Simulation summary

Compound & Symmetry & Case & lab value & Functional & Remark & Result \\
\hline
MgCu4Al & F-43m & - & - & r2SCAN & - & softest optical mode frequency at q = 0 (negative if unstable) 79.35 1/cm \\
Li2CdSiSeSTe2 & Cm & - & - & r2SCAN+D3(BJ) & doubtful & conduction-band effective mass 0.28 mₑ \\
WMnFeAl & F-43m & - & - & PBEsol & - & C44 152.6 GPa; Poisson's ratio νH in the Hill approximation 0.261; aggregate compressional wave velocity VP 6.519 km s⁻¹; polycrystalline transverse sound velocity 3.708 km s⁻¹; θD from the mean sound velocity 533.2 K \\
3R-copper indium oxide & - & +0.75% uniaxial strain along [11-20] & - & HSE06 & - & calculated VBM–CBM gap 1.69 eV \\
Al2Ga2TiO8 & C2/m & - & - & HSEsol & - & Voigt–Reuss–Hill shear modulus 91.94 GPa; Young's modulus (Voigt–Reuss–Hill average) 237.8 GPa; max. Γ phonon freq. (computed cell) 895.1 1/cm; excess enthalpy over a mechanical mixture of C2/m Ga4TiO8 and C2/m Al4TiO8 11.71 meV/atom; Poisson's ratio νH in the Hill approximation 0.293; aggregate compressional wave velocity VP 8.371 km s⁻¹ \\
Ga4As2BiP & I-4 & - & - & PET-OMat-S (machine-learned potential) & without LO-TO splitting & top zone-centre optical mode 308 1/cm \\
Ca3CuAg2 & P4/mmm & - & - & PBEsol & - & basal-plane ρλ 9.579 10⁻¹⁶ Ω m²; ρ0 × λ (∥ c) 9.672 10⁻¹⁶ Ω m²; Poisson's ratio νH in the Hill approximation 0.311; aggregate compressional wave velocity VP 3.749 km s⁻¹; polycrystalline transverse sound velocity 1.962 km s⁻¹; θD from the mean sound velocity 229.3 K \\
NiAs-type magnesium telluride & P6_3/mmc & +3% shear strain between [1-100] and [11-20] & unstrained MgTe (phase not stated): band gap = 3.5 eV (approximate value) & DSH & - & calculated VBM–CBM gap 1.68 eV \\